Crystal  Space group  System  Theory  Remark  Result
quartz (SiO2)  P3221  complex of a magnesium atom occupying a silicon lattice site and interstitial hydrogen (Mg_Si–H_i), charge -1, C1 symmetry, local vibrational mode: the highest of 3, mainly a stretch of O-H  DFT (r2SCAN)  the neighbours' giving way would lower it by roughly 3%  single-mode anharmonic fundamental ν_01 3294 cm⁻¹; anharmonic first-overtone frequency 6396 cm⁻¹; anharmonic v = 0 → 1 transition wavenumber on deuteration (H → D) 2436 cm⁻¹; anharmonic H/D frequency ratio 1.352; relative anharmonic shift from the harmonic wavenumber -5.4 %
diamond cubic Si  Fd-3m  interstitial H next to interstitial H, charge 0, nearly D2d symmetry, local vibrational mode: the highest of 4, mainly a stretch of H-H  DFT (r2SCAN)  -  single-mode anharmonic fundamental ν_01 3427 cm⁻¹; anharmonic first-overtone frequency 6469 cm⁻¹; anharmonic fundamental frequency with both H atoms replaced by D 2502 cm⁻¹; anharmonic H/D frequency ratio 1.370; relative anharmonic shift from the harmonic wavenumber -9.5 %